Computed values

compound & space group & system & method & remark & result \\
\hline
amorphous InGaZnO$_4$ with a low mass density of 5.53 g cm⁻³ & - & O atom (bonded to 1 Ga and 3 Zn at 1.89 to 2.31 Å), quenched sample no. 2, free of defects & HSE06 on r²SCAN geometries & such values missed their lab check; a learned potential made the glass & quadrupole coupling C_Q of ¹⁷O 4.08 MHz \\
GaN:Ge (P6_3mc, N_Ge = 6.1×10²⁰ cm⁻³, substitutional on 1.39% of the N sublattice) & - & neutral dopants in a periodic supercell, undoped r2SCAN lattice parameters, without SOC & TASK on r²SCAN geometries & not checked against measurements; one dopant per cell can't show mixed charge states & number of free carriers per dopant in the host's bands 0.00 \\
gas-phase dissociative electron attachment e⁻ + CoCp(CNMe) → CoCp + CNMe⁻ (as loosely held pieces) & - & CNMe: methyl isocyanide & B2GP-PLYP-D3(BJ)//ωB97X-D3(BJ) & not checked against measurements & thermochemical threshold energy at 0 K 2.40 eV \\
short-circuited Pt/PbTiO$_3$/Pt heterostructure (tetragonal P4mm film, all layers (001)-oriented) & - & 17 cation planes thick, ending in PbO, fcc Pt strained to fit the film, abrupt single-domain model, with Sr in place of all the outermost cations at its top interface, polarized away from the top interface & RPBE on r²SCAN+rVV10 geometries & the same calculation in HSE06 missed its lab check & electron barrier (interface that the polarization points away from) 1.39 eV; electron barrier (interface that the polarization points toward) 0.73 eV; hole barrier (interface that the polarization points away from) 0.38 eV; hole barrier (interface that the polarization points toward) 1.03 eV \\
clean W(110) surface & - & reaction Mo(CO)6 → Mo(CO)5* + CO* at a full inhibitor layer of methanethiol (bound by MeSH → CH3S* + ½ H2; 8.1 per nm²), 1.48 nm² surface unit cell & rev-vdW-DF2//r²SCAN+rVV10 & not checked against measurements; other bonds change too; the inhibitors move aside, over an unknown barrier & reaction energy (from the separated reactants to the adsorbed products) 1.56 eV \\
cubic TaC & Fm$\bar{3}$m, no. 225 & vacancy-mediated migration of titanium, Ta-site substitutional–vacancy pair, vacancy also on the Ta site & PBEsol on r²SCAN geometries & not checked against measurements; activation energies built on it missed their lab check & migration barrier (in all three dimensions) 5.63 eV; top of the highest hop in which the guest moves (above the lowest guest-vacancy pair) 4.74 eV \\
wurtzite AlN alloyed with Mg and Ta at 25% and 12.5% of the cation sites, respectively & - & (0001) growth plane, -1% biaxial strain, disorder represented by a single quasi-random Al$_{30}$Mg$_{12}$Ta$_6$N$_{48}$ supercell & r²SCAN+rVV10 & - & effective coordination number of N 3.8; mean bond length of N 1.925 Å \\
a shorted capacitor of polar (Pca21) HfO2 (001) between C-ended TaC(111) electrodes & - & 8 cation planes thick, rock-salt TaC strained to fit the film, single domain, polarization counted from cubic fluorite & LDA on r²SCAN+rVV10 geometries & the same calculation in r2SCAN+rVV10 missed its lab check; an electrode reconstructed; an interface reacted; includes any change in the interface's bonding & change in the electron barrier on polarization switching (pointing away from the electrode minus toward it) -0.39 eV \\
7 at.% F-doped silica glass (SiOF) modeled as Si$_{36}$F$_8$O$_{68}$ & - & reaction Si-F + H2 → Si-H + HF of one molecule with one Si-F bond, at one 1.59 Å bond picked as typical, with the attacked Si bonded to 1 F and 3 O, and the leaving F to 1 Si, with the molecule beside it, before it reacts & r²SCAN+rVV10 & the glass is a bond-switching model & Bader charge of the attacked Si 3.28 e; Bader charge of the leaving F -0.85 e; Bader charge of the molecule's attacking H -0.01 e; Bader charge of the transferred H 0.01 e \\
second intermediate in the aqueous cleavage of the Si-O bond of Si(OSiH3)2F-OSiH3 (a cluster model of SiO2) by water (helped by H2SO4) & - & 3 further explicit waters, etchant at 1 mol/L, its parts already together, associative path; at this point: adduct & ωB97M-V/SMD//B3LYP-D4 & - & Si-O Wiberg bond order (bond to the leaving group) 0.35; intrinsic atomic orbital charge on the central Si 1.93 e; intrinsic atomic orbital charge on the leaving O -0.84 e \\
alpha-Al2O3 & R-3c & Ge on Al's site, in its lowest form at each charge & r2SCAN meta-GGA & not checked against measurements & relaxation volume (charge -1, Fermi level at the valence band top) 12.4 Å³; relaxation volume (charge -1, Fermi level at the conduction band bottom) 4.4 Å³; slope of the formation energy with tensile biaxial strain in the (001) plane (charge -1, Fermi level at the valence band top) -471 meV/%; slope of the formation energy with tensile strain under uniaxial stress along [100] (charge -1, Fermi level at the valence band top) -166 meV/% \\
W substituting for Cu at the Σ5 (310)[001] symmetric tilt grain boundary in θ-CuAl$_2$ & - & solute coverage of one atom per 0.91 nm² & DFT (PBEsol) & not checked against measurements & Rice-Wang change in the work of separation per solute atom (negative if embrittling) (solute left where the cleavage finds it) 0.35 eV \\
Mo atom inserted into amorphous GeSe$_2$ & - & charge state +2, averaged over the lowest-energy site in each cell & r2SCAN meta-GGA & a learned potential made the glass; the guest binds to a flaw of the glass in some cells & Bader charge of Mo 1.22 e; net spin moment 1.3 μB \\
GaN:Ca,Zr (12.5 and 12.5 cat%, respectively), layered hexagonal structure with the layers fixed flat & - & zero stress, one Ga$_{36}$Ca$_6$Zr$_6$N$_{48}$ special quasirandom structure (SQS) & HSE06 on r²SCAN+rVV10 geometries & not checked against measurements & highest filled level relative to the wurtzite phase's (aligned at the anions) 0.10 eV; lowest empty level relative to the wurtzite phase's (aligned at the anions) 0.01 eV \\
aqueous [As(OH)3] & - & trigonal pyramidal, singlet & B3LYP-D4/C-PCM with no outer waters & - & shortest bond length from As to hydroxide 1.812 Å; longest bond length from As to hydroxide 1.828 Å \\
α-quartz SiO$_2$ & P3$_2$21, no. 154 & substitutional arsenic on the silicon site neighboring a hydrogen interstitial defect, lowest formation energy configuration for each q & DD-r²SCAN & not checked against measurements & relaxation volume (charge 0) 26.1 Å³; slope of the formation energy with tensile biaxial strain in the (001) plane (charge 0) -123 meV/%; slope of the formation energy with tensile strain under uniaxial stress along [100] (charge 0, minimum over orientations) -71 meV/%; slope of the formation energy with tensile strain under uniaxial stress along [100] (charge 0, maximum over orientations) -21 meV/% \\
cyclo[CH2CH2CH2CHCH] adsorbed on Al/Rh-terminated RhAl(110) & - & - & rev-vdW-DF2 & this method missed its lab check & adsorption energy (negative if bound) -1.20 eV; formation energy (against CH4(g) and H2(g)) 3.61 eV \\
2H-MoSe$_2$ & P6$_3$/mmc, no. 194 & substitutional rhenium on the molybdenum site, Δμ_Re = 0 eV, Δμ_Mo = 0 eV, relative to the elemental phases & r²SCAN+rVV10 with HSE06 band edges & not checked against measurements & formation energy with Fermi level at valence band top (charge +1) 0.80 eV; formation energy with Fermi level at valence band top (charge 0) 1.85 eV; formation energy with Fermi level at valence band top (charge -1) 3.22 eV; formation energy with Fermi level in mid gap 1.50 eV \\
wurtzite AlN & P63mc & Pd on Al's site, in its lowest form at each charge & r2SCAN meta-GGA & not checked against measurements & relaxation volume (charge -1, Fermi level at the valence band top) 8.5 Å³; relaxation volume (charge -1, Fermi level at the conduction band bottom) 1.7 Å³; slope of the formation energy with tensile biaxial strain in the (001) plane (charge -1, Fermi level at the valence band top) -290 meV/%; slope of the formation energy with tensile strain under uniaxial stress along [100] (charge -1, Fermi level at the valence band top, minimum over orientations) -138 meV/%; slope of the formation energy with tensile strain under uniaxial stress along [100] (charge -1, Fermi level at the valence band top, maximum over orientations) -86 meV/% \\
gas-phase dissociation Mo(cod)(CO)3 → Mo(CO)3 + cod & - & cod: 1,5-cyclooctadiene & PBE0-D3(BJ)//ωB97X-D3(BJ) & not checked against measurements & bond dissociation energy at 0 K 2.35 eV \\
W(CO)$_5$ + SiH$_2$Cl$_2$ → WH(SiHCl$_2$)(CO)$_5$ (gas phase, oxidative addition) & - & - & ωB97X-D3(BJ) & - & Hirshfeld charge on the W in the first reactant 0.13 e; Si-H distance (reacting bond in the second reactant) 1.47 Å; Si-H Mayer bond order (reacting bond in the second reactant) 0.94; Hirshfeld charge on the Si in the second reactant 0.35 e \\
1L-MoS$_2$ on polar 1L α-In$_2$Se$_3$ & - & √7×√7 on 2×2 cells, rotated by 19°, the polar layer strained to fit & r²SCAN+rVV10 & not checked against measurements & biaxial strain of the α-In2Se3 layer 4.16 %; magnitude of the electrostatic potential step across a lone α-In2Se3 layer on this lattice 1.273 V; biaxial strain of the MoS2 layer 0.00 % \\
H interstitial in amorphous Ga-Zn-O (Ga:Zn = 1:5) & - & 150-atom supercell, sample 1 & HSE06 (relaxed in HSE06) + transition-state theory with r²SCAN prefactors & a learned potential made the glass; the activation energy is too high, to judge by measurements & activation energy of the defect's diffusivity (charge +1, 100 to 400 °C) 1.42 eV; log10 of the diffusivity's Arrhenius prefactor in cm²/s (charge +1, 100 to 400 °C) -0.6 \\
monoclinic AuAl & P2$_1$/m, no. 11 & aluminum interstitial, non-split, open-site interstitial, lowest E$_f$ of those found, lattice angle β of 92° & PBEsol + dilute-defect thermodynamics & not checked against measurements & effective (Arrhenius) formation energy at 300 °C (stoichiometric crystal) 1.97 eV; effective (Arrhenius) formation energy at 300 °C (0.2 at.% excess Al) 1.49 eV; effective (Arrhenius) formation energy at 300 °C (0.2 at.% excess Au) 2.46 eV \\